Computed values

As1 O6 Y3 (Cmc2<sub>1</sub>, No. 36) by r²SCAN shifted to the HSE06 gap => refractive index at 589 nm for light polarized along a 2.02, n<sub>b</sub>(589 nm) 2.03, refractive index for 589 nm light polarised parallel to the c-axis 1.99
Cs2 Cu1 F6 Hg1 (I4/mmm, No. 139) by r²SCAN shifted to the HSE06 gap => ordinary refractive index at 589 nm 1.62, refractive index for 589 nm light polarised parallel to the c-axis 1.66